When HfTa4Mo5 [R-3m] is calculated with r2SCAN, the mean atomic volume is 16.9 Å³ per atom.